Calculations on the (010) surface of CdHg2Te3 (Imm2) (20.8 Å film) with revPBE+D3(BJ) yield an E_vac − E_VBM of 4.9 eV.

With DFT (r2SCAN), we obtain for a Sn_i⁰ center in SnO2 (Pbca, #61) (tin-rich, 48 atoms/cell) (remark: doubtful: it includes the strain energy of another functional's geometry) an E_form of 5.4 eV.

Calculations on a two-dimensional crystal of Sn3Se2S4 (P-1, #2) (1 ML) with r²SCAN+D3(BJ)-ATM (remark: doubtful: it includes the strain energy of another functional's geometry) yield a formation energy from the elements of -0.5 eV per atom.

Calculations on Ti2HfCN2 (I4/mmm, #139) with DFT (PBEsol) (remark: doubtful: it includes the strain energy of another functional's geometry) yield a formation energy from the elements of -1.7 eV per atom.

With DFT (PBE), we obtain for TiCrCN (R3m, #160) (remark: not the ground state) an a-axis length of 3.006 Å and a unit-cell edge length c of 14.34 Å.

Calculations on a sheet of MoW2S6 (Cm) (1 layer) with r²SCAN+D3(BJ) yield a harmonic mean of the directional hole effective masses of 0.611 m0.

Calculations on Ga3NSb2(100) (I-4m2, #119) (7.8 Å thin film) with RPBE yield a calculated E_gap of 0.0 eV.

With optB88-vdW, we obtain for Ga substituting for Au in Pt2AuAg (P2/m) (25% Ga) a D(E) averaged from about 0.4 eV below to about 0.4 eV above EF of 0.476 states/eV per atom.

With RPBE, we obtain for a Mn_Sc center (site 2 of 2) in ScAlO3 (R3, #146) (1 in every 8 substituted) (remark: doubtful: it includes the strain energy of another functional's geometry) a substitutional energy of 4.5 eV.

Calculations on Ag5W3 (Im-3m, #229) with EAM (force field) yield a volume per atom of 17 A^3/atom.

Calculations on a v_Si⁰ center (next to 9 Ba) in Ba5Si3 (P4/ncc, #130) (silicon-rich, 32 atoms/cell) with DFT (r2SCAN) yield an E_form of 1.8 eV.

In the lab, CaZn5 (P6/mmm) shows a formation enthalpy of -33 kcal/mol, or -0.239 eV/atom (hexagonal, 298 K). With vdW-DF-cx, we obtain for CaZn5 (P6/mmm, #191) a formation energy from the elements of -0.3 eV per atom.

With DFT (PBE), we obtain for a v_I⁰ center (next to 1 Ag and 3 Cu) in AgCuI2 (P3m1, #156) (36-atom supercell, elemental reference states) (remark: doubtful: it includes the strain energy of another functional's geometry) an E_form of 3.1 eV.

With SevenNet-0 (machine-learned potential), we obtain for the (110) surface of Co2GaSn (P4/mmm) (8.6 Å film) a surface energy per unit area of 0.9 J/m².

With DFT (LDA), we obtain for an As_N⁰ center (site 3 of 4) in Ga5AlN4As2 (P3m1, #156) (36-atom simulation cell) a calculated energy gap between occupied and unoccupied states of 0.000 eV.

With DFT (PBE), we obtain for a N_O center (site 4 of 4) in BaSrTi2O6 (Amm2, #38) (8.33% N-doped) a total spin magnetic moment of the cell of 1 μ_B and a maximum site-projected spin moment of 0.244 μ_B.